According to HSE06, Ga replacing As near the interface of Al2O3 on As-terminated GaAs(001) (9.4 Å into the GaAs from interface 2, the lower As-terminated (001) face of GaAs against Al2O3, at a site bonded to 4 Ga) (remark: one site in one model; this method missed its lab check) has an isotropic Ga-69 hyperfine coupling of the atom with the most spin (charge state +1) of -98.8 MHz.